First-principles data

| Crystal | Symmetry | System | Functional | Remark | Result |
|---|---|---|---|---|---|
| LiAuCu | Imma | - | AM05 | - | DOS near E$_F$ (about ±0.4 eV) 0.288 states/eV per atom |
| TiMoS4 | P-6m2 | Cl substituting for S (next to 3 Mo), 6.25% Cl | GFN1-xTB (tight binding) | doubtful: it relaxed to a cell whose proportions differ from the given one's by over 8% | DOS near E$_F$ (about ±0.4 eV) 0.338 states/eV per atom |
| RuCuAl3 | I4mm | Pb substituting for Al (next to 2 Al, 4 Cu and 4 Ru), 1 in 15 | optB88-vdW | doubtful | DOS near E$_F$ (about ±0.4 eV) 0.345 states/eV per atom |
| Ag$_3$Cu$_3$Sn$_2$ | Pm | - | DFT-PBEsol | - | DOS near E$_F$ (about ±0.4 eV) 0.245 states/eV per atom |
| La$_2$CuAl$_7$ | P4mm | $\mathrm{Ba_{La}}$ defect (next to 16 Al), 25% Ba doping | DFT (LDA) | - | DOS near E$_F$ (about ±0.4 eV) 0.343 states/eV per atom |
| B1 tantalum carbide | - | $\mathrm{O_{C}}$ defect, 1/16 substitution | DFT-r2SCAN | - | DOS near E$_F$ (about ±0.4 eV) 0.284 states/eV per atom |
| Ga$_2$NAs | Cm | $\mathrm{Si_{As}}$ defect (site 4 of 4), 25% Si doping | r2SCAN+rVV10 | - | DOS near E$_F$ (about ±0.4 eV) 0.110 states/eV per atom |
| Al$_2$NAs | P3m1 | - | DFT (LDA) | - | DOS near E$_F$ (about ±0.4 eV) 0.103 states/eV per atom |
| ordered VSSe$_{0.5}$Te$_{0.5}$ | P3m1 | $\mathrm{In_{V}}$ defect (next to 3 Se and 3 Te), 25% In doping | DFT (LDA) | - | DOS near E$_F$ (about ±0.4 eV) 0.722 states/eV per atom; spin polarisation near the Fermi level -5.89 %; total magnetic moment per cell 1.365 Bohr magnetons; highest spin moment of any atom 0.581 Bohr magnetons |
| Hg2STe | R3m | Se substituting for Te, 1 in 7 | DFT-PBEsol | doubtful | DOS near E$_F$ (about ±0.4 eV) 0.084 states/eV per atom |
| TiPt3SSe7 | Pm | Te substituting for Se (site 2 of 7), 1 in 14 | PBE+D3(BJ) | doubtful: it relaxed to a cell whose proportions differ from the given one's by over 8% | DOS near E$_F$ (about ±0.4 eV) 0.249 states/eV per atom |
| TiPtSe$_4$ | P-3m1 | $\mathrm{As_{Se}}$ defect (next to 3 Ti), 1/16 substitution | GFN1-xTB (tight binding) | doubtful: it relaxed to a cell whose proportions differ from the given one's by over 8% | DOS near E$_F$ (about ±0.4 eV) 0.937 states/eV per atom |